- monoclinic Ge<sub>9</sub>C in Cm, #8, (010) in-plane biaxial strain of -1.5%: GFN1-xTB (tight binding) near-Fermi-level density of states (DOS, window half-width ≈ 0.2 eV) 0.081 states/eV per atom, energy difference ΔE with respect to the unstrained lattice 4.510 meV/atom, mean biaxial stress (tension positive) -2.099 GPa
- trigonal MgCd<sub>3</sub>Te<sub>4</sub> in P3m1, #156, under uniaxial strain of +2% in the [11-20] direction: MACE-MPA-0 (machine-learned potential) energy difference ΔE with respect to the unstrained lattice 1.407 meV/atom, uniaxial tensile stress (negative in compression) 0.620 GPa
- wurtzite copper iodide: DFT-PBE lowest zone-center optical phonon frequency (negative if imaginary) 36.56 cm⁻¹
- cubic zinc sulphide: HSE06@PBE calculated electronic band gap 3.1 eV [expt.: band gap = 3.67 eV (sphalerite)]
- Al4P3As in Cm: SevenNet-0 (machine-learned potential) (remark: without LO-TO splitting) highest phonon wavenumber at q = 0 (without LO–TO splitting) 399 cm⁻¹
- trigonal Cd2AsBr in P3m1: PET-OMAD-S+D3(BJ) (machine-learned potential) E<sub>form</sub> -0.3 eV/atom
- MgHgS2 in R3m, -0.8% uniaxial strain along [11-20]: DFT (LDA) a-axis lattice constant 4.067 Å, c 19.61 Å, density ρ 5.155 g/cc, mean nearest-neighbor separation 2.450 Å, minimum first-shell coordination distance d<sub>min</sub> of S 2.426 Å, longest S bond length in the first coordination shell 2.521 Å
- Ga2AlPAs2 in P3m1: r²SCAN+D3(BJ)-ATM ε(0) 12
- rhombohedral CSi<sub>9</sub> in R3m, #160: DFT-PBEsol E<sub>form</sub> 0.2 eV/atom
- orthorhombic Ta<sub>3</sub>NbO<sub>10</sub> in Pmm2, #25, (001) in-plane biaxial strain of +0.5%: PET-MAD-S 1.6 (machine-learned potential) energy difference ΔE with respect to the unstrained lattice 0.705 meV/atom, mean biaxial stress (tension positive) 1.808 GPa
- monoclinic AuBiCl<sub>4</sub> in C2/m, #12: PBE+D3(BJ) (remark: doubtful) hole effective mass (harmonic mean over directions) 1.775 mₑ
- tetragonal W<sub>2</sub>CuAl<sub>5</sub> in P4/mmm, #123, under uniaxial strain of -0.8% in the [100] direction: DFT (r2SCAN) near-Fermi-level density of states (DOS, window half-width ≈ 0.2 eV) 0.093 states/eV per atom, energy difference ΔE with respect to the unstrained lattice 0.498 meV/atom, uniaxial tensile stress (negative in compression) -1.459 GPa
- spherocobaltite (cobalt(II) carbonate): hybrid DFT (HSE06) calculated electronic band gap 4.6 eV
- orthorhombic Cd<sub>3</sub>SSe<sub>2</sub> in Immm, #71: DFT-PBE cell volume per atom 23 Å³/atom
- CdPbSSe in R3m, +1% biaxial strain in the (10-10) plane: HSE06@PBE calculated direct band gap 1.441 eV
- orthorhombic CoMnCS in Pmn2<sub>1</sub>, #31: HSEsol calculated electronic band gap 0.0 eV